First-principles data

Compound  Symmetry  System  Theory  Remark  N(E) within ~0.4 eV of E<sub>F</sub> [states/eV per atom]
Ti<sub>2</sub>WTa<sub>2</sub>C<sub>5</sub>  R3m  -  r²SCAN  -  0.295
TiNbGaAl  Pmmm  substitutional Zr impurity at the Ti site (Zr<sub>Ti</sub>), 1 out of 8  r²SCAN  -  0.514
Ga<sub>5</sub>AsNSb<sub>3</sub>  Cm  -  BEEF-vdW  -  0.104
TiNb<sub>14</sub>Al  P4/mmm  neutral Nb monovacancy (V<sub>Nb</sub>) (site 4 of 5), 32 atoms per supercell  r²SCAN+SOC  -  1.046
AgZn<sub>2</sub>  P6<sub>3</sub>/mmc  -  r²SCAN-L  doubtful  0.213
YSc<sub>6</sub>Se<sub>8</sub>  I4/mmm  substitutional I impurity at the Se site (I<sub>Se</sub>) (6-fold site), 1 out of 16  r²SCAN+SOC  -  0.397
W<sub>4</sub>AlSe<sub>8</sub>  F-43m  -  HSE03  -  0.553
Hf<sub>2</sub>NbSnS<sub>8</sub>  P2/m  substitutional P impurity at the S site (P<sub>S</sub>) (next to 1 Hf and 2 Sn), 1 out of 16  HISS  -  0.111
LaYIn<sub>6</sub>  P4/mmm  -  LDA  -  0.452
TiVN  Cmmm  -  mBEEF  -  0.711
ordered Sn<sub>0.5</sub>Ge<sub>0.25</sub>Si<sub>0.25</sub>  P6<sub>3</sub>mc  neutral Ge-on-Si antisite defect (Ge<sub>Si</sub>), 32 atoms per supercell  PBEsol  -  0.240
SrPd<sub>4</sub>Si<sub>2</sub>  P4<sub>2</sub>/mnm  -  HSE06  -  0.382
WRh<sub>5</sub>  P-62m  neutral W monovacancy (V<sub>W</sub>), 36 atoms per supercell  vdW-DF-cx  -  1.150
TaW3Mo2N6  P3m1  neutral N vacancy (site 6 of 6), 48-atom cell  HSE12  -  0.419
A15 V3Sn  Pm-3n  As substituting for Sn, 1 in 8  PBEsol  -  1.257
SrPt<sub>2</sub>Si  P3<sub>2</sub>12  substitutional La impurity at the Sr site (La<sub>Sr</sub>), 1 out of 9  HISS  -  0.306